the decomposition of AlI3* to AlI2* + I* over Al/Sc-terminated Al3Sc(111) in the presence of coadsorbed N(CH3)2 (4.3 nm⁻²) (1.16 nm² of surface per periodic cell) was studied in rev-vdW-DF2 (remark: the layer rearranges into a higher form than its reference, and a lower one may exist), where its Al-I distance in the transition state (breaking bond) equals 4.28 Å, its magnitude of the transition state's imaginary frequency (rigid slab) equals 16 cm-1, its net Bader charge on the adsorbate in the transition state equals -0.92 e and its zero-point correction to the forward barrier equals -0.02 eV. Within rev-vdW-DF2, Al(CH3O)I2* dissociation to Al(CH3O)I* + I* on the (110) face of Al-terminated D0₂₃ (ZrAl3-type) ZrAl3 is found to have a Al-I distance in the transition state (breaking bond) of 2.96 Å, a magnitude of the transition state's imaginary frequency (rigid slab) of 11 cm-1, a net Bader charge on the adsorbate in the transition state of -1.18 e and a zero-point correction to the forward barrier of -0.01 eV.